BaTbCuTeS2 [Pnma] by r2SCAN (remark: 4f moments left out) -> net magnetic moment μ 0.00 μ_B/atom
TaSeCl [P31m] by vdW-DF-cx -> E_f -0.99 eV atom⁻¹
ZnAlPS [Pmc21] by r2SCAN -> bulk elastic modulus 82 GPa
Cu2BeSiTe4 [I-4] by HSE06 with spin-orbit coupling -> minimum direct gap minus fundamental gap from HSE06 with spin-orbit coupling 0.33 eV, HSE06 band gap reduction due to spin-orbit coupling 0.20 eV
Cd(OH)2 [Cm] by derived from HSE06, and from the study of self-trapping (r2SCAN, with the carrier's self-interaction removed) -> calculated band-gap energy reduced by the depth of the small hole polaron level 2.44 eV
lanthanum palladium thorium sulfide (LaPd6ThS8) [Pm-3] by PBEsol -> average volume per atom 18.6 Å³/atom
hafnium titanium vanadium oxide (HfTi2VO6) [R3] by r2SCAN -> average volume per atom 11.0 Å³/atom
Nb-Co-Os-Sn compound Nb2CoOsSn2 [I-42d], (110) slab, spin-restricted by PBEsol -> surface energy per unit area 2.03 J/m2
Ca2Cu3TaO6 [C2/m], (010) surface by r2SCAN -> ionization potential 3.26 eV
bismuth scandate [R3c] by HSE06 -> calculated bandgap energy 4.29 eV
ZrOs2Si2 [Pbcm] by r2SCAN -> net magnetic moment μ 0.00 μ_B/atom
zirconium titanium nitride (ZrTi3N4) [Cmmm] by r2SCAN -> mass density 5.94 g/cm^3, decomposition energy (negative if stable) 52 meV/atom, cohesive energy E_c 6.75 eV atom⁻¹, density of states at the Fermi level 0.39 per eV per atom
Sr2MgO2Br2 [I4/mmm] by r2SCAN+rVV10 -> average volume per atom 19.5 Å³/atom
KNa11Rh6F36 [P321] by HSE06 (remark: the magnetic order is undecided) -> maximum on-site magnetic moment 0.61 μ_B, magnetization 0.00 T, energy by which FM order is favored over the best competing order -1 meV per magnetic atom
Y11AgNb3IO28 [P2] by HSE06 -> E_f -3.06 eV atom⁻¹
Pr-Au-Ga compound PrAu2Ga2 [P4/nmm] by r2SCAN -> bulk elastic modulus 106 GPa
(041) HfGeSi surface [Cmcm] by r2SCAN -> electron work function 4.62 eV
ytterbium iridium boride (YbIr3B) [Pm-3m] by r2SCAN (remark: the magnetic order is undecided) -> net magnetic moment μ 0.13 μ_B/atom
copper indium titanium sulfide (CuInTiS3) [Cmcm] by HSE06 -> calculated bandgap energy 0.16 eV
MgV2Si4O10(OH)F [P-1] by r2SCAN+U -> net magnetic moment μ 0.00 μ_B/atom
CuAu2TaS4 [P-42m] by r2SCAN -> average volume per atom 24.1 Å³/atom
MgAl2SiSb4 [I-4] by HSE06 with spin-orbit coupling -> calculated bandgap energy 0.78 eV
barium strontium tungsten oxide (BaSrW2O8) [I-4] by r2SCAN -> bulk elastic modulus 68 GPa
Ta8CoSiSb4H2 [I422] by r2SCAN -> mass density 12.03 g/cm^3, decomposition energy (negative if stable) 350 meV/atom, cohesive energy E_c 5.45 eV atom⁻¹, density of states at the Fermi level 0.68 per eV per atom
Sr-Ca-Rh-Pd compound Sr3Ca3RhPd2 [P-6] by r2SCAN -> mass density 4.48 g/cm^3, decomposition energy (negative if stable) 38 meV/atom, cohesive energy E_c 3.21 eV atom⁻¹, density of states at the Fermi level 0.35 per eV per atom
Sn3Te4 [R-3m] by r2SCAN+rVV10 -> weighted surface energy γ̄ (Wulff shape) 0.29 J/m2, largest {hkl} Wulff area fraction 39 %, flatness of the equilibrium crystal shape 2.19, elongation ratio of the Wulff shape 1, sphericity (Wulff construction) 0.83, formation energy ΔE_f for a 5 nm crystallite -0.170 eV atom⁻¹
lutetium carbide (Lu3C) [P-3m1] by r2SCAN+D4 -> calculated bandgap energy 0.00 eV
Nb2CSe2 [R-3m] by r2SCAN -> E_f -0.87 eV atom⁻¹
erbium palladium antimonide (ErPdSb) [P63mc] by r2SCAN -> bulk elastic modulus 95 GPa
cesium thallium titanium oxide (CsTlTi2O5) [Cm] by HSE06 -> average volume per atom 17.8 Å³/atom
CaLa4O2N3 [R-3m] by r2SCAN+rVV10 -> mass density 6.43 g/cm^3, decomposition energy (negative if stable) 36 meV/atom, cohesive energy E_c 6.17 eV atom⁻¹, density of states at the Fermi level 0.16 per eV per atom
Rb3TlCu2Nb2O2Te6 [P21], Sb dopant on a Te site (Sb_{Te}) by the study of a defect (r2SCAN, against HSE06's band edges, with one trapped carrier's self-interaction removed) -> E_f(defect) at E_F = (E_V + E_C)/2 for the most favorable chemical potentials 1.35 eV